Simulation summary

According to r²SCAN, YRuSn in Pnma has a D(EF) of 0.61 per eV per atom.